Computed values

Formula	Space group	Case	Theory	Remark	Result
KFeO2 (potassium ferrite)	I-42d, tetragonal	Co incorporated on the Fe sublattice (CoFe), 1 in 8	HSE06	-	calculated widest gap in the density of states around EF 3.191 eV; calculated E_LUMO − E_HOMO 3.191 eV; total spin moment ms of the cell 1 Bohr magnetons; maximum local spin moment 3.880 Bohr magnetons
Y-Ta-Pt compound Y2TaPt9	P4/mmm, tetragonal	neutral Ta-on-Pt antisite (TaPt) (site 4 of 4), 24-atom cell, from the pure elements	SCAN+rVV10	doubtful: it includes the strain energy of another functional's geometry	defect formation energy 1.06 eV